At the LAK on r2SCAN geometries level, a Zn atom (bonded to 4 O; 2.64 Å from the defect) at an O vacancy holding one H (charge -1; as H on metal; the missing O was bonded to 4 Zn; nearest metals Zn at 1.7 Å, Zn at 1.8 Å, Zn at 1.9 Å, Zn at 2.1 Å and Zn at 3.2 Å) in In-Zn-O in the amorphous phase (In:Zn at. ratio 1:5) (remark: such values missed their lab check; a learned potential made the glass; it may ionize in a larger cell; metals trap two of the electrons, and in HSE06 such forms are almost never as stable as charge +1) shows an electric quadrupole interaction constant C_Q(⁶⁷Zn) of 17.3 MHz.
At the r²SCAN level, a Zn atom (neighbours O at 1.94 and 2.13 Å; H at 1.70 Å; nearest metal Zn at 2.43 Å; 1.61 Å from the defect) at an O vacancy with one H 2.4 Å away (charge -1; as H on metal; the missing O was bonded to 4 Zn; the metals nearest to the vacant site are Zn at 1.6 Å, Zn at 1.6 Å, Zn at 1.8 Å, Zn at 2.3 Å and Zn at 3.2 Å) in amorphous Ga-Zn oxide (Ga:Zn = 1:5) (remark: such values missed their lab check; a learned potential made the glass; the structure isn't a minimum in HSE06; it may ionize in a larger cell; metals trap two of the electrons, and in HSE06 such forms are almost never as stable as charge +1) shows an electric quadrupole interaction constant C_Q(⁶⁷Zn) of 15.8 MHz and an EFG asymmetry parameter η of 0.64.
According to LAK on r2SCAN geometries, a Zn atom (bonded to 4 O; 3.53 Å from the defect) at interstitial H (charge -1; as a hydroxyl; nearest metals Zn at 2.4 Å, Ga at 2.5 Å, Ga at 2.6 Å, Zn at 2.6 Å and Ga at 2.9 Å) in amorphous Ga-Zn oxide (Ga:Zn = 1:1) (remark: such values missed their lab check; a learned potential made the glass; metals trap two of the electrons) has an electric quadrupole interaction constant C_Q(⁶⁷Zn) of 24.7 MHz.
At the r²SCAN level, a Zn atom (bonded to 4 O; 3.51 Å from the defect) at an O vacancy holding one H (charge +1; as H on metal; the missing O was bonded to 1 Ga and 3 Zn; nearest metals Ga at 1.8 Å, Zn at 2.0 Å, Zn at 2.3 Å, Zn at 3.1 Å and Ga at 3.4 Å) in Ga-Zn-O in the amorphous phase (Ga:Zn at. ratio 1:2) (remark: such values missed their lab check; a learned potential made the glass; includes a lasting rearrangement of the glass) shows an electric quadrupole interaction constant C_Q(⁶⁷Zn) of -27.1 MHz and an EFG asymmetry parameter η of 0.83.
At the r²SCAN level, a Zn atom (bonded to 5 O; 3.85 Å from the defect) at an O vacancy holding one H (charge +1; as H on metal; the missing O was bonded to 3 Zn; nearest metals Zn at 1.7 Å, Zn at 1.8 Å, Zn at 2.7 Å, Zn at 2.9 Å and Zn at 3.2 Å) in In-Zn-O in the amorphous phase (In:Zn at. ratio 1:2) (remark: such values missed their lab check; a learned potential made the glass) shows an electric quadrupole interaction constant C_Q(⁶⁷Zn) of 11.4 MHz and an EFG asymmetry parameter η of 0.85.